First-principles data

monoclinic FePdAs2Se2 (space group P21); r2SCAN; volume 17 Å³/atom
orthorhombic Sc2WN4 (space group Pmma); r2SCAN; volume 13 Å³/atom
rhombohedral Pa2GeTe (space group R-3m); r2SCAN+rVV10; volume 27 Å³/atom
triclinic Cu2TiO3(SeO3) (space group P-1); r2SCAN+rVV10; volume 12 Å³/atom
ZrNb2O7 (space group C2/c); r2SCAN; volume 12 Å³/atom
orthorhombic AgScMoO5 (space group Cmce); r2SCAN; volume 17 Å³/atom
trigonal AgZn2InS4 (space group P-3m1); r2SCANh; volume 21 Å³/atom
FeAl2 (space group Fddd), no spin; r2SCAN; volume 13 Å³/atom
tetragonal SnGe2 (space group P42/ncm); r2SCAN; volume 27 Å³/atom
triclinic CrP2N5 (space group P-1); r2SCAN+rVV10; volume 13 Å³/atom
CaCrSb (space group Pnma); r2SCAN+rVV10; volume 24 Å³/atom
V2Ru3Sb (space group P-3m1); PBEsol; volume 14 Å³/atom
monoclinic BaV8O20 (space group P2); r2SCAN+U; volume 16 Å³/atom
rhombohedral CoGaGe2 (space group R-3m); r2SCAN; volume 18 Å³/atom
tetragonal CaYCo2C2 (space group P-4m2); r2SCAN; volume 16 Å³/atom
Cu2AgP2 (space group P1); r2SCAN+rVV10; volume 15 Å³/atom
rhombohedral MnFe2IrO6 (space group R32); r2SCAN+U; volume 11 Å³/atom
tetragonal MnGe2O6 (space group P42/mnm); r2SCAN; volume 9 Å³/atom
monoclinic LiAgBeSiS4 (space group Pc); r2SCANh; volume 19 Å³/atom
CuCoCr2Te6 (space group Pmm2); r2SCAN+rVV10; volume 24 Å³/atom
IrN2O7 (space group P1); r2SCAN+rVV10; volume 13 Å³/atom
orthorhombic GaTiO3 (space group Pbam); r2SCAN+U; volume 11 Å³/atom
trigonal NiInO3 (space group P31c); r2SCAN+U; volume 11 Å³/atom
monoclinic FeVO3 (space group C2); r2SCAN+U; volume 10 Å³/atom